Calculated properties

L21 GaTiNi2 (211) (no spin) was studied in r²SCAN, where its surface formation energy equals 2.1 J m-2.